When monoclinic InAl3As4 (010) in No. 8 (10.2 Å thick film) is calculated with PBEsol, the E_vac − E_VBM is 5.25 eV.

When cubic C (111) in No. 227 (H-terminated 6.2 Å slab) is calculated with AM05, the E_vac − E_VBM is 3.70 eV.

In the lab, GaN (P63mc) shows an ionisation energy of 7.5 eV (p-type; sum of electron affinity and band gap). When GaN (10-10) (11.0 Å thick film) is calculated with PBEsol, the E_vac − E_VBM is 5.74 eV.

We ran PBE0@PBE on monoclinic AlPO4 (001) in No. 4 (9.0 Å thick film) and found that its E_vac − E_VBM is 9.54 eV.

When tetragonal YAgTe2 (100) in No. 113 (13.8 Å thick film) is calculated with r²SCAN, the E_vac − E_VBM is 5.59 eV.

When monoclinic Zn3S2Se (010) in No. 9 (5.7 Å thick film) is calculated with PBE+D3, the E_vac − E_VBM is 5.86 eV.

We ran PBEsol on the (111) surface of antifluorite Li2Se in Fm-3m (3.4 Å film) and found that its E_vac − E_VBM is 4.75 eV.

When monoclinic GeSiN2O (010) in No. 9 (8.5 Å thick film) is calculated with PBE0@PBE, the E_vac − E_VBM is 7.85 eV.

When chalcopyrite CdGeAs2 (110) in No. 122 (4.2 Å thick film) is calculated with HSE06+D3(BJ), the E_vac − E_VBM is 5.73 eV.

Experiment gives GaAs (F-43m) an ionisation energy of 5.47 eV (vacuum-cleaved surface). We ran PBE+D3(BJ) on 2H-GaAs (10-10) (13.9 Å thick film) and found that its E_vac − E_VBM is 4.70 eV.

We ran LDA on a (001)-oriented film of MgO (slab thickness of about 8 Å) and found that its E_vac − E_VBM is 5.52 eV.

When a two-dimensional (2D) nanosheet of rhombohedral Bi2Te2Se in No. 160 (2-layer slab) is calculated with r²SCAN (remark: doubtful), the E_vac − E_VBM is 4.92 eV.